DFT results

Within r²SCAN, F at the Σ11 STGB (boundary plane (113), tilt axis [1-10]) in fcc Al (taking the place of aluminum atoms, 2.52 solute atoms per square nanometre) is found to have a shortest F-Al contact of 1.82 angstrom and an additional expansion perpendicular to the boundary plane vs. the clean boundary of 0.06 angstrom.